Q: What does r2SCAN+SOC give for SrPtPoO6 (P312)?
A: The spin splitting of the valence band is 130 meV, the CB spin splitting is 13 meV and the linear spin-splitting coefficient of the conduction band is 0.20 eV Å.

Task: estimate the r2SCAN+SOC result for C3H14F2N2O13S2U2 (P2_1, #4).
Answer: spin splitting of the valence band 18 meV, valence-band linear Rashba/Dresselhaus spin-splitting coefficient 0.09 eV Å, CB spin splitting 15 meV and linear spin-splitting coefficient of the conduction band 0.10 eV Å

Task: estimate the r2SCAN+SOC result for LaSnF7 (P2_1/c, #14).
Answer: spin splitting of the valence band 0.00 meV, valence-band linear Rashba/Dresselhaus spin-splitting coefficient 0.00 eV Å, CB spin splitting 0.00 meV and linear spin-splitting coefficient of the conduction band 0.00 eV Å

Task: estimate the r2SCAN+SOC result for Cs6K3AlSb4 (P6_3/mmc, #194).
Answer: spin splitting of the valence band 0.00 meV, valence-band linear Rashba/Dresselhaus spin-splitting coefficient 0.00 eV Å, CB spin splitting 0.00 meV and linear spin-splitting coefficient of the conduction band 0.00 eV Å